Simulation summary

| Formula | Symmetry | Case | experiment | Method | Result |
|---|---|---|---|---|---|
| ordered Mg₀.₂₅Cd₀.₂₅Zn₀.₅Te | Amm2, #38 | - | - | r²SCAN | formation energy -0.7 eV/atom |
| V₄Co₅Bi₅ | I-4, #82 | - | - | OFR2 | calculated smallest direct gap 0.930 eV |
| CuCd₂AlTe₄ | I-42m, #121 | - | - | PBE0 | calculated band gap 2.4 eV |
| wurtzite HgSe | P6₃mc, #186 | - | HgSe (F-43m): density 8.25 g/cm³ (300 K) | r²SCAN | density 7.845 g/cm³; mean distance to the nearest neighbour 2.676 Å; lattice constant a 4.372 Å; lattice constant c 7.151 Å; shortest distance from Hg to another atom 2.676 Å |
| Ba₂CoB₂O₆ | R-3m, #166 | +2.4% biaxial strain in the (0001) plane | - | LDA | net magnetic moment 0.3 μB/atom |
| Cs₂ReF₆ | P-3m1, #164 | +1.5% biaxial strain in the (0001) plane, other dimensions held | - | PBEsol | calculated band gap 1.6 eV |
| B2NP | P3m1 | - | - | optB88-vdW | calculated band gap 0.0 eV |
| PbCdF₄ | P4/mmm, #123 | - | - | r²SCAN | calculated band gap 3.6 eV |